DFT results

P4/nmm PbBrF(001) on Fm-3m CsF(100) / r2SCAN+rVV10 with HSE06 band edges / valence offset (film less substrate) -0.376 eV / conduction offset (film less substrate) -4.46 eV